{"compound": "Li2V3O5", "space_group": "C2/m, No. 12", "method": "r2SCAN+U", "formation energy from the elements [eV/atom]": -2.42}
{"compound": "EuGdCuTe3", "space_group": "Cmcm, No. 63", "method": "PBE", "theoretical density [g cm⁻³]": 7.02, "decomposition energy (negative if stable) [meV atom⁻¹]": -17, "E_coh [eV/atom]": 3.93}
{"compound": "Bi2Sb2Te3", "space_group": "R-3m, No. 166", "method": "PBE", "theoretical density [g cm⁻³]": 7.21, "decomposition energy (negative if stable) [meV atom⁻¹]": 6, "E_coh [eV/atom]": 2.69, "D(E_F) [per eV per atom]": 0.025}
{"compound": "NaAcTcO4", "space_group": "Aem2, No. 39", "method": "r2SCAN", "largest atom-resolved magnetic moment [μ_B]": 1.47, "saturation magnetization [T]": 0.00, "energy by which FM order is favored over the best competing order [meV per magnetic atom]": -223}
{"compound": "sodium perrhenate (NaReO4)", "space_group": "Cmcm, No. 63", "method": "r2SCAN", "volume per atom [Å3/atom]": 16.3}
{"compound": "Cu2Cd3P10", "space_group": "R3m, No. 160", "method": "PBE", "volume per atom [Å3/atom]": 19.8}
{"compound": "Na3CrF6", "space_group": "Fm-3m", "method": "r2SCAN+U", "formation energy from the elements [eV/atom]": -2.99}
{"compound": "In2TiBr6", "space_group": "Fm-3m, No. 225", "method": "r2SCAN+rVV10", "theoretical density [g cm⁻³]": 4.73, "decomposition energy (negative if stable) [meV atom⁻¹]": 21, "E_coh [eV/atom]": 3.20}